Relaxed structures from a DFT study of the aqueous cleavage of the Si-N bond of Si(NH2)3-NHSiH3 (a cluster model of silicon nitride) by NH2OH (by its O); 3 further explicit waters

They can include metastable forms and fragments. Learned potentials proposed many of the starting structures.

An intermediate (19 H, 5 N, 4 O and 2 Si atoms, singlet), relaxed in B3LYP-D4 in a continuum of water:
30
pbc="F F F"
N 0.619 0.061 -1.702
Si -0.829 -0.541 -0.42
N -2.395 -1.113 0.739
N -1.812 -0.867 -1.802
N -0.91 1.097 0.258
Si -1.518 2.49 -0.568
O 2.654 -1.888 -0.042
N 3.305 -0.674 0.328
O 0.154 -1.562 0.336
O 0.577 -0.846 2.866
O 1.782 1.457 1.385
H 1.012 -0.742 -2.201
H 1.394 0.491 -1.192
H -3.261 -0.592 0.574
H -2.166 -1.004 1.731
H -2.719 -1.322 -1.749
H -1.464 -0.853 -2.755
H -1.197 1.096 1.24
H -0.841 2.614 -1.883
H -2.985 2.459 -0.824
H -1.234 3.703 0.242
H 2.301 0.709 0.983
H 0.327 0.736 -2.414
H -2.61 -2.106 0.607
H 1.023 0.003 2.694
H 3.879 -0.402 -0.476
H 0.904 1.412 0.942
H 3.972 -0.92 1.067
H 1.649 -1.721 0.099
H 0.389 -1.173 1.936
